{"formula": "trigonal Ga16TeO24F6", "sg": "P-3", "xc": "r2SCAN+rVV10", "net magnetic moment [μB per atom]": 0.00}
{"formula": "hexagonal Ag3Be6O9B", "sg": "P-62m", "xc": "HSE06", "net magnetic moment [μB per atom]": 0.00}
{"formula": "triclinic PbBe6Ge5P12", "sg": "P1", "xc": "r2SCAN", "net magnetic moment [μB per atom]": 0.00}
{"formula": "rhombohedral MnFeMoSb2P6O24", "sg": "R3", "xc": "r2SCAN+U", "remark": "the magnetic order is undecided", "net magnetic moment [μB per atom]": 0.09}
{"formula": "Be4HfO6", "sg": "I-42m", "xc": "r2SCAN", "net magnetic moment [μB per atom]": 0.00}
{"formula": "LiRu2O4", "sg": "Pnma", "xc": "r2SCAN", "remark": "the magnetic order is undecided", "net magnetic moment [μB per atom]": 0.00}
{"formula": "NaAl7O2N6", "sg": "P2/m", "xc": "r2SCAN", "net magnetic moment [μB per atom]": 0.00}
{"formula": "trigonal CuYSeS", "sg": "P3m1", "xc": "r2SCAN", "net magnetic moment [μB per atom]": 0.00}
{"formula": "LiBiSe2", "sg": "R-3m", "xc": "r2SCAN+rVV10", "net magnetic moment [μB per atom]": 0.00}
{"formula": "monoclinic TiGeO4", "sg": "P2/c", "xc": "r2SCAN", "net magnetic moment [μB per atom]": 0.00}
{"formula": "rhombohedral BeBa3O4", "sg": "R-3c", "xc": "SCAN", "net magnetic moment [μB per atom]": 0.00}
{"formula": "TiO2", "sg": "P6222", "xc": "HSE06", "net magnetic moment [μB per atom]": 0.00}
{"formula": "monoclinic Sn3InZr2", "sg": "C2", "xc": "r2SCAN", "net magnetic moment [μB per atom]": 0.00}
{"formula": "rhombohedral Hf2MgCaO6", "sg": "R-3", "xc": "r2SCAN", "net magnetic moment [μB per atom]": 0.00}
{"formula": "CaBAsO5", "sg": "C2/c", "xc": "r2SCAN", "net magnetic moment [μB per atom]": 0.00}
{"formula": "monoclinic Pd2Mo", "sg": "P2/m", "xc": "r2SCAN", "net magnetic moment [μB per atom]": 0.00}
{"formula": "Bi3GeVMoO12", "sg": "P1", "xc": "r2SCAN", "net magnetic moment [μB per atom]": 0.00}
{"formula": "monoclinic Zr2LiNa3O6", "sg": "C2/m", "xc": "r2SCAN", "net magnetic moment [μB per atom]": 0.00}
{"formula": "rhombohedral Nb2Tl3Se4", "sg": "R3m", "xc": "r2SCAN+rVV10", "net magnetic moment [μB per atom]": 0.00}
{"formula": "tetragonal LiNa7", "sg": "P4/mmm", "xc": "r2SCAN", "net magnetic moment [μB per atom]": 0.00}
{"formula": "orthorhombic Sn2Si15", "sg": "P2221", "xc": "r2SCAN+rVV10", "net magnetic moment [μB per atom]": 0.00}
{"formula": "KAl3As2S2", "sg": "I-4m2", "xc": "r2SCAN+rVV10", "net magnetic moment [μB per atom]": 0.00}
{"formula": "AlZr3C2 MAX phase", "sg": "P63/mmc", "xc": "r2SCAN", "net magnetic moment [μB per atom]": 0.00}
{"formula": "hexagonal nickel(II) tellurite", "sg": "P6322", "xc": "r2SCAN+U", "net magnetic moment [μB per atom]": 0.00}
{"formula": "Ca7N10", "sg": "C2/m", "xc": "r2SCAN", "net magnetic moment [μB per atom]": 0.00}
{"formula": "BiNi2ScO6", "sg": "R3", "xc": "HSE06", "net magnetic moment [μB per atom]": 0.00}
{"formula": "Ba3Al4Sb2Si4O22", "sg": "P-3", "xc": "r2SCAN", "net magnetic moment [μB per atom]": 0.00}
{"formula": "orthorhombic Al2In12MnMgLiAs16", "sg": "Fmm2", "xc": "r2SCAN+rVV10", "remark": "the magnetic order is undecided", "net magnetic moment [μB per atom]": 0.12}
{"formula": "monoclinic Ta2AlGd2CsO10", "sg": "P21/c", "xc": "r2SCAN+rVV10", "net magnetic moment [μB per atom]": 0.00}
{"formula": "monoclinic MoCaS4", "sg": "C2/m", "xc": "vdW-DF3-opt2", "net magnetic moment [μB per atom]": 0.00}
{"formula": "orthorhombic Ti3Y2O7S2", "sg": "Cmc21", "xc": "HSE06", "net magnetic moment [μB per atom]": 0.00}
{"formula": "tetragonal Mo7Nb", "sg": "P4/mmm", "xc": "r2SCAN", "net magnetic moment [μB per atom]": 0.00}